Simulation summary

Formula	Case	Functional	Ge-H Wiberg bond order (bond to the leaving group)	Intrinsic atomic orbital partial charge on the central germanium atom [e]	IAO charge q(H) of the leaving atom [e]	Wiberg index of the developing Ge···O bond
first transition state in the aqueous oxidation of the Ge-H bond of Ge(SiH3)2(OH)-H (a cluster model of SiGe) by H2O2	3 further explicit waters, etchant at 1 mol/L, multistep oxidation; at this point: Ge-O forms and 3 H transfers	ωB97M-V/SMD//B3LYP-D4	0.93	0.50	-0.10	0.18